Simulation summary

At the r²SCAN+rVV10 level, cubic As2O3 shows a formation energy per atom of -1.29 eV/atom. As measured, it has a formation enthalpy of -154 kcal/mol, or -1.336 eV/atom (octahedral, 291 K).